With r2SCAN+rVV10, we obtain for Rb3GePSe7 (P-1) a per-atom electron population of the occupied Se(4p) states of 4.6 and a band center ε_4p − E_VBM of occupied Se states of -1.96 eV. With r²SCAN, we obtain for La₂CuAg (Amm2) a per-atom electron population of the occupied Ag(4d) states of 9.7 and a band center ε_4d − E_F of occupied Ag states of -5.47 eV. With r2SCAN+rVV10, we obtain for RbBa₄Sb₃O (I4/mcm) a per-atom electron population of the occupied Rb(4p) states of 6.0, a band center ε_4p − E_VBM of occupied Rb states of -11.68 eV, a per-atom electron population of the occupied Ba(5p) states of 5.9, a band center ε_5p − E_VBM of occupied Ba states of -13.29 eV, a per-atom electron population of the occupied Sb(5s) states of 1.8 and a band center ε_5s − E_VBM of occupied Sb states of -8.05 eV. Calculations on Sc₂HfNbN₄ (P2/m) with r²SCAN yield a per-atom electron population of the occupied N(2p) states of 4.2 and a band center ε_2p − E_F of occupied N states of -5.07 eV. With r²SCAN, we obtain for Mg₁₄FeZn (Amm2) a per-atom electron population of the occupied Fe(3d) states of 6.8, a band center ε_3d − E_F of occupied Fe states of -2.91 eV, a per-atom electron population of the occupied Zn(3d) states of 10 and a band center ε_3d − E_F of occupied Zn states of -7.38 eV. With r2SCAN+rVV10, we obtain for Cs₄HClF₂ (P2/m) a per-atom electron population of the occupied F(2p) states of 5.9 and a band center ε_2p − E_VBM of occupied F states of -3.13 eV. Calculations on ScPt₂In₇ (I4/mmm) with r²SCAN yield a per-atom electron population of the occupied Sc(3d) states of 2.0, a band center ε_3d − E_F of occupied Sc states of -1.77 eV, a per-atom electron population of the occupied Pt(5d) states of 9.0, a band center ε_5d − E_F of occupied Pt states of -3.66 eV, a per-atom electron population of the occupied In(5s) states of 1.1 and a band center ε_5s − E_F of occupied In states of -5.95 eV. Calculations on CaLa2In3 (P-3m1) with r²SCAN yield a per-atom electron population of the occupied La(5d) states of 2.3, a band center ε_5d − E_F of occupied La states of -1.94 eV, a per-atom electron population of the occupied La(4f) states of 0.1, a band center ε_4f − E_F of occupied La states of -0.94 eV, a per-atom electron population of the occupied In(5s) states of 1.3 and a band center ε_5s − E_F of occupied In states of -5.41 eV. With r²SCAN, we obtain for Sc5CoPd2 (Pbam) a per-atom electron population of the occupied Sc(3d) states of 1.9, a band center ε_3d − E_F of occupied Sc states of -1.74 eV, a per-atom electron population of the occupied Co(3d) states of 7.9, a band center ε_3d − E_F of occupied Co states of -2.04 eV, a per-atom electron population of the occupied Pd(4d) states of 9.3 and a band center ε_4d − E_F of occupied Pd states of -3.71 eV. Calculations on ThAl₂ (Fd-3m) with r²SCAN yield a per-atom electron population of the occupied Th(6d) states of 3.0, a band center ε_6d − E_F of occupied Th states of -2.26 eV, a per-atom electron population of the occupied Th(5f) states of 0.5, a band center ε_5f − E_F of occupied Th states of -1.28 eV, a per-atom electron population of the occupied Al(3p) states of 2.0 and a band center ε_3p − E_F of occupied Al states of -3.11 eV. With r²SCAN, we obtain for La₂RhIr₃P₄ (P-4m2) a per-atom electron population of the occupied La(5d) states of 2.3, a band center ε_5d − E_F of occupied La states of -3.26 eV, a per-atom electron population of the occupied La(4f) states of 0.2, a band center ε_4f − E_F of occupied La states of -2.23 eV, a per-atom electron population of the occupied Rh(4d) states of 8.3 and a band center ε_4d − E_F of occupied Rh states of -3.14 eV. With r²SCAN, we obtain for Pb₂ZrTiO₆ (P4mm) a per-atom electron population of the occupied Pb(6s) states of 1.8, a band center ε_6s − E_VBM of occupied Pb states of -5.64 eV, a per-atom electron population of the occupied Pb(6p) states of 0.9, a band center ε_6p − E_VBM of occupied Pb states of -3.30 eV, a per-atom electron population of the occupied Zr(4d) states of 1.8 and a band center ε_4d − E_VBM of occupied Zr states of -3.51 eV. Calculations on MnAu₃Ga (Cmcm) with r²SCAN yield a per-atom electron population of the occupied Mn(3d) states of 5.5, a band center ε_3d − E_F of occupied Mn states of -3.50 eV, a per-atom electron population of the occupied Au(5d) states of 9.7, a band center ε_5d − E_F of occupied Au states of -5.10 eV, a per-atom electron population of the occupied Ga(4s) states of 1.4 and a band center ε_4s − E_F of occupied Ga states of -6.98 eV. Calculations on CuIr2Te4 (Fd-3m) with r²SCAN yield a per-atom electron population of the occupied Cu(3d) states of 9.8, a band center ε_3d − E_F of occupied Cu states of -2.79 eV, a per-atom electron population of the occupied Ir(5d) states of 8.1, a band center ε_5d − E_F of occupied Ir states of -2.91 eV, a per-atom electron population of the occupied Te(5s) states of 1.8 and a band center ε_5s − E_F of occupied Te states of -11.99 eV. Calculations on DyCuSb₂ (P4/nmm) with r²SCAN yield a per-atom electron population of the occupied Dy(5d) states of 2.3, a band center ε_5d − E_F of occupied Dy states of -2.92 eV, a per-atom electron population of the occupied Cu(3d) states of 9.8, a band center ε_3d − E_F of occupied Cu states of -3.25 eV, a per-atom electron population of the occupied Sb(5s) states of 1.6 and a band center ε_5s − E_F of occupied Sb states of -9.71 eV. With r2SCAN+rVV10, we obtain for Ag₂Hg₇P₈I₆ (C2/m) a per-atom electron population of the occupied Ag(4d) states of 9.9, a band center ε_4d − E_VBM of occupied Ag states of -3.51 eV, a per-atom electron population of the occupied Hg(5d) states of 9.9, a band center ε_5d − E_VBM of occupied Hg states of -7.07 eV, a per-atom electron population of the occupied P(3p) states of 3.6 and a per-atom electron population of the occupied I(5p) states of 5.6.